First-principles data

GaAgBa2Se5 (Cmc2_1) / r²SCAN+rVV10 / electric field gradient (EFG) Vzz at silver nuclei: 9.71 ×10²¹ V/m² / Ag quadrupolar asymmetry parameter ηQ: 0.17 / electric field gradient (EFG) Vzz at gallium nuclei: -5.89 ×10²¹ V/m² / Ga quadrupolar asymmetry parameter ηQ: 0.15 / magnitude of CQ(Ga): 24.4 MHz / position of the highest-frequency peak in the gallium NQR spectrum: 12.2 MHz